DFT results

- orthorhombic RuTiO4 (space group Cmmm), (010) surface, film thickness 13.2 Å: GGA-PBEsol (remark: doubtful) surface energy 0.7 J/m2